Computed values

formula & space group & system & method & remark & result \\
\hline
β-Si₃N₄(0001) surface terminated with 6.0 OH nm⁻² and 6.0 NH nm⁻² & - & reaction O-H* + MoO2Cl2 → O-MoO2Cl* + HCl at a full inhibitor layer of bis(dimethylamino)dimethylsilane (bound by SiMe2(NMe2)2 + H* → SiC4H12N* + C2H7N; 2.0 per nm²), 1.50 nm² cell, gas at 10 Pa & transition-state theory on r2SCAN+rVV10 & not checked against measurements; an unconfirmed saddle; the slab has a lower form; with estimated vibrations & Arrhenius activation energy E_a with the adsorbed state as initial state, T = 400 °C 1.66 eV; log10(ν / s⁻¹) of the reaction out of the adsorbed state at 400 °C 13.2; common logarithm of the forward reaction rate coefficient (per second, from the adsorbed state) at 400 °C 0.8; log10 k_r (reverse reaction, k_r in s⁻¹) at 400 °C 7.9; log10 of the reactive sticking probability at 400 °C -12.9 \\
bare molybdenum(110) & - & reaction MoO2Br2 → MoO2Br* + Br* at a full inhibitor layer of (dimethylamino)trimethylsilane (bound by SiMe3(NMe2) → SiC5H14N* + ½ H2; 2.0 per nm²), 1.54 nm² cell, gas at 10 Pa & transition-state theory on rev-vdW-DF2//r2SCAN+rVV10 & not checked against measurements; its electronic state is in doubt; other bonds change too; the inhibitors move aside, over an unknown barrier; with estimated vibrations & Arrhenius activation energy E_a with the adsorbed state as initial state, T = 400 °C 0.72 eV; common logarithm of the forward reaction rate coefficient (per second, from the adsorbed state) at 400 °C 7.9; log10 k_r (reverse reaction, k_r in s⁻¹) at 400 °C 7.3; log10 of the site-normalized forward reaction rate in s⁻¹ at 400 °C, treating the reaction as irreversible 4.1 \\
diamond cubic Si & Fd-3m & Zn on Si's site next to a vacancy of Si, net spin 1 μB at charge -1 and 2 μB at charge -2, in a metastable form at charge -2 & DD-r2SCAN & it has rearranged away from the named sites; the spin is unsure; one vibration describes it poorly; such values missed their lab check & Huang–Rhys factor in charge state -1, starting from the geometry of charge state -2 6.3; effective phonon energy ħΩ in charge state -1, along the -1/-2 configuration coordinate 7 meV; Huang–Rhys factor in charge state -2, starting from the geometry of charge state -1 19; effective phonon energy ħΩ in charge state -2, along the -1/-2 configuration coordinate 8 meV; emission linewidth at 0 K for hole capture by the -2 charge state 0.01 eV \\
bare ruthenium(0001) & - & reaction [C2F3O2]* + Ru(EtCp)2 → EtCp* + [C2F3O2]Ru(EtCp)* (Ru(EtCp)2 = bis(ethylcyclopentadienyl)ruthenium) at a full inhibitor layer of CF3COOH (bound by CF3COOH → C2O2F3* + ½ H2; 6.3 per nm²), 1.57 nm² cell, gas at 10 Pa & transition-state theory on r2SCAN+rVV10 & not checked against measurements; a structure isn't fully relaxed; a surface atom is drawn up, over an unknown barrier; from a constrained structure, not a true saddle; its electronic state is in doubt; with estimated vibrations & log10(ν / s⁻¹) of the reaction out of the adsorbed state at 250 °C 12.8; common logarithm of the forward reaction rate coefficient (per second, from the adsorbed state) at 250 °C -76.1 \\
regular Al-O bond near the interface of amorphous Al2O3 on β-Ga2O3(-201) & - & 1.7 Å into the amorphous Al2O3 from interface 1, total charge 0, reaction: among the atoms of Al-O + H2, a step that breaks Al-O and forms Al-H & HSE06 + transition-state theory with a kT/h prefactor & one path at one site in one model; a more direct path may be much lower; an end point may not be fully relaxed; not checked against measurements & log10(k_reverse [s⁻¹]) at 125 °C, incl. ZPE 8.8; log10(k_reverse [s⁻¹]) at 400 °C, incl. ZPE 10.7 \\
dissociation of adsorbed CH₂NCH into adsorbed CH₂ and HCN on Ni/Si-terminated NiSi(010) (lattice parameters b < a < c) & - & - & optB88-vdW//rev-vdW-DF2 & not checked against measurements & energy change of the surface reaction, each species adsorbed on its own -0.31 eV \\
one K atom on free-standing monolayer 1H-WSe2 with O in place of one Se of the upper face & - & where it lands from below & r2SCAN+rVV10 & this method missed its lab check & out-of-plane position relative to the sheet center plane -4.24 angstrom \\
Si_Sc substitutional defect at the coincidence interface between Al₃Sc(111) and O-terminated SiO₂(0001) (α-quartz) & - & one solute atom per 0.87 nm², matched at 3:4 surface cells, rotated by 30°, SiO2 strained by 1.7% and 1.7% & DFT-r2SCAN & this method missed its lab check; an idealized interface, with no sites tried inside the SiO2; the partner has distorted; a lower structure may exist; the conductor would break within itself first; the fracture surfaces are metastable; the bare oxygen-rich face may have a lower form & Rice-Wang change in work of separation per solute atom, solute on the Al₃Sc fracture surface (negative if embrittling) -0.21 eV; ΔW_sep (solute on the Al₃Sc fracture surface) -0.04 J/m^2 \\
amorphous InGaZnO4 & - & O atom (bonded to 1 In, 1 Ga and 1 Zn; 3.11 Å from the defect) at interstitial H (charge -1; as H on metal; nearest metals In at 1.8 Å, In at 1.9 Å, Ga at 3.1 Å, Ga at 3.2 Å and Zn at 3.4 Å) & DFT-r2SCAN & not checked against measurements; a learned potential made the glass; usually not the lowest form at this charge; includes a lasting rearrangement of the glass; without the cell's charged background, about 0.2 eV higher per unit of positive charge; with the core hole its sign may differ & initial-state oxygen 1s core-electron binding energy minus its mean value in the film without defects -0.36 eV; initial-state ΔBE(O 1s) vs. the same atom without the defect 0.09 eV \\
gas-phase ion-pair formation e⁻ + BCl2(acac) → BCl2⁺ + acac⁻ + e⁻ & - & acac: acetylacetonato & r2SCAN-D4//ωB97X-D3(BJ) & not checked against measurements & 0 K thermochemical threshold energy 10.26 eV \\
bond scission of adsorbed SiH₃F that gives SiH₂F* and H* on iridium (211) & - & - & optB88-vdW//rev-vdW-DF2 & not checked against measurements; a pose with a barely broken bond is lower & energy change of the surface reaction, each species adsorbed on its own -1.73 eV \\
α-quartz SiO2 & P3221 & Hg on Si's site, in its lowest form at each charge & HSEsol & a doubtful state; depends on the cell's size; not checked against measurements & lowest principal elastic dipole moment at charge 0 (positive sign: defect expands the lattice) -7.8 eV; median of the three elastic dipole tensor eigenvalues for the defect with charge 0 (positive when the crystal tends to expand) 10.7 eV; maximum eigenvalue of the elastic dipole tensor P_ij for q = 0 (positive = expansive) 20.8 eV \\
O vacancy near the amorphous HfO₂/amorphous In₃GaZn₂O₈ interface & - & 4.0 Å into the amorphous In3GaZn2O8 from interface 1, at a site bonded to 3 In + 1 Zn, Fermi level at the VBM of amorphous In3GaZn2O8, against O2 molecules & DFT-r2SCAN & one site in one model; the defect moves or rebonds away from this site; a lower structure may be missing; not checked against measurements & ΔH_f (q = +2) -0.14 eV \\
bixbyite indium oxide & Ia3̄, no. 206 & Se-on-O substitution, neutral & DFT-HSE06 & - & Se–In distance (4th nearest In atom) 2.55 angstrom; spring constant along the line from selenium to the 4th closest indium atom 6.9 eV/Å² \\
gas-phase reaction Al(CH3)2Cp → Al(CH3)Cp + CH3 & - & - & CCSD(T)//PBE0-D3(BJ) & not checked against measurements & ΔH_r(T = 298 K) 321.3 kJ mol⁻¹ \\
gaseous InH2(NMe3)⁺ & - & singlet, cation of: dihydrido(trimethylamine)indium & ωB97X-D3(BJ) & - & vibrational zero-point energy 3.713 eV \\
α-quartz germanium dioxide & P3₁21, no. 152 & N-on-O substitution, charge 0, spin 1/2, about C1 symmetry, nucleus: O with 2 Ge at 1.74 Å, 2.96 Å from the atom with the most spin & DFT-HSE06 & - & ¹⁷O A-tensor eigenvalue of smallest magnitude -2.48 MHz; principal component of A(¹⁷O) with the second-largest magnitude -2.53 MHz; ¹⁷O A-tensor eigenvalue of largest magnitude -6.29 MHz; core-polarization contribution to the ¹⁷O isotropic hyperfine coupling constant 0.75 MHz \\
amorphous Al2O3 with 7.2 OH per nm² & - & MoO2Cl2 adsorbed on a full inhibitor layer of hexafluoroacetylacetone (enol) (bound by Hhfac + OH* → C5HO2F6* + H2O; 2.7 per nm²), 1.11 nm² cell & r2SCAN+rVV10 & one patch of a glass that a learned potential made; the slab has a lower form & shortest molybdenum–fluorine distance, from the molecule to an inhibitor 3.21 angstrom; height of the precursor Mo atom above the topmost heavy atom of the undisturbed layer 0.3 angstrom; q_Bader of the adsorbed molecule 0.02 e \\
one additional Mg atom in an amorphous SiOₓ network with x = 1.5 & - & charge 0, mean over cells' lowest sites & DFT-r2SCAN & the glass is a bond-switching model & total magnetization 0 μB \\
prereactive complex in the gas-phase abstraction reaction of RuCl₂(CO)₃ with SiH₃ forming RuCl(CO)₃ and SiH₃Cl & - & doublet & PBE0-D3(BJ)//ωB97X-D3(BJ) & not checked against measurements & enthalpy at 298 K with respect to the infinitely separated reactants -98.7 kJ mol⁻¹ \\
B-Ta2O5 & C2/c & P on O's site, on the 8f site with 2 Ta neighbours at a mean 1.92 Å & DFT-r2SCAN & - & Q_Bader(P), q = +7 3.88 e; Q_Bader(P), q = +5 2.38 e; Q_Bader(P), q = +3 1.30 e; Q_Bader(P), q = -1 -0.88 e \\
Si•(O₂Si) dangling bond near the Si(001)/SiO₂ boundary in interface model 2 & - & 0.9 Å into the amorphous SiO2 from interface 1, total charge 0, reaction: Si• + HF → Si-F + H & RPBE & one path at one site in one model; the released atom ends up bonded, not free; an end point may not be fully relaxed; not checked against measurements & energy of the reaction-path starting point relative to the neutral dangling bond and HF at infinite separation 0.10 eV; reaction energy referenced to isolated reactants, with the products fully separated -0.13 eV \\
silicon carbide (SiC) & P6₃mc, no. 186 & lattice Si atom given an initial recoil energy, 4H polytype, on one of the polytype's inequivalent sites, bonded to 4 C, 192-atom cell at 0 K, kicked along [0.71 0.07 -0.78 1], 22° from pointing at a bonded neighbour, on a line that passes 0.7 Å from the C atom 1.8 Å ahead, one trajectory after a recoil of 67.5 eV & r2SCAN molecular dynamics & - & distance of the primary knock-on atom (PKA) from its initial position at 3.67 fs 0.77 angstrom; distance of the primary knock-on atom (PKA) from its initial position at 5.32 fs 1.06 angstrom; distance of the primary knock-on atom (PKA) from its initial position at 7.17 fs 1.33 angstrom; distance of the primary knock-on atom (PKA) from its initial position at 11.22 fs 1.84 angstrom; distance of the primary knock-on atom (PKA) from its initial position at 16.64 fs 2.44 angstrom; distance of the primary knock-on atom (PKA) from its initial position at 24.56 fs 3.11 angstrom \\
β-ZrF₄ (100) surface & - & ligand transfer F* + AlCl(CH3)2 → CH3* + AlFCl(CH3), which hands CH3 to a top Zr atom (originally bonded to 6 F; already with 2 CH3 in place of as many F), 1.54 nm² cell & r2SCAN+rVV10 & this method missed its lab check on barriers; a higher saddle may lie on the way; a lower path may exist; the barrier may be largely the molecule's release from another site; the ligand ends on another atom; the saddle may be that of another motion & highest overall barrier between any state and a later state, with the desorption step counted 2.86 eV \\
Si₃Ge (P-4m2) doped with 7.5×10²⁰ cm⁻³ phosphorus (6.25% of the Ge sites) & - & ordered alloy, periodic array of neutral dopants, at the undoped r2SCAN lattice, no spin-orbit coupling & LAK on r2SCAN geometries & not checked against measurements & doped-to-undoped band velocity ratio at the Fermi surface, corrected for supercell band folding 0.98; spectral weight retained by the unfolded band at E_F 96 %; phosphorus admixture in the band at the Fermi energy 4.0 %; fraction of the band on the replaced host atom prior to doping, at the Fermi surface 1.6 % \\
platinum (Pt) & - & O diffusing interstitially, path: the lowest for long-range travel & RPBE & the same calculation in PBEsol missed its lab check & lowest principal component of the activation elastic dipole tensor, transition state minus the orientation average of the ground state (positive if the crystal expands) -2.1 eV; intermediate principal value of the saddle-point elastic dipole tensor relative to the orientation-averaged ground state (positive = expansive) 4.0 eV; highest principal value of the activation elastic dipole tensor (saddle point minus orientation-averaged ground state, positive for expansion) 4.0 eV \\
gas-phase reaction SiH2Cl2 → SiHCl + HCl & - & - & rev-vdW-DF2//PBE0-D3(BJ) & not checked against measurements & ΔH_r(T = 298 K) 263.7 kJ mol⁻¹ \\
gas-phase dissociative electron attachment e⁻ + Al(MeCp) → Al + MeCp⁻ & - & - & PBE0-D3(BJ)//ωB97X-D3(BJ) & not checked against measurements & 0 K thermochemical threshold energy 2.33 eV \\
wurtzite ZnO & P63mc & Cu on Zn's site next to a vacancy of Zn, in its lowest form at each charge & DFT-r2SCAN & not checked against measurements & lowest principal elastic dipole moment at charge 0 (positive sign: defect expands the lattice) -1.9 eV; median of the three elastic dipole tensor eigenvalues for the defect with charge 0 (positive when the crystal tends to expand) -1.7 eV; maximum eigenvalue of the elastic dipole tensor P_ij for q = 0 (positive = expansive) -1.6 eV \\
O vacancy near the SiO₂/Si₃N₄ interface & - & 0.2 Å into the amorphous SiO2 from interface 2, at a site bonded to 2 Si & DFT-HSE06 & one site in one model; the defect moves or rebonds away from this site; this method missed its lab check & 29Si isotropic hyperfine interaction at the main spin-bearing atom, charge state +1 -1336.8 MHz \\
m-hafnium oxide & - & Hf vacancy, net spin 0 μB at charge -2 and 1 μB at charge -3, in a metastable form at charge -3 & r2SCAN + one-dimensional multiphonon theory with HSE06 coupling & one charge is never the lowest (negative U); one vibration describes it poorly; from an extrapolated curve; such values missed their lab check badly, and real capture can be far faster & direct multiphonon-emission cross section for conduction-band electron capture at 300 K, q = -2 3e-20 cm² \\
zinc blende Al₀.₇₅Sc₀.₂₅N doped with Ge on 18.8% of cation sites, charge-compensated by cation vacancies on 6.25% of cation sites & - & stress-free, one quasi-random Al24Sc12Ge9N48 cell & r2SCAN+rVV10 & - & volume per cation site 22.62 Å³ \\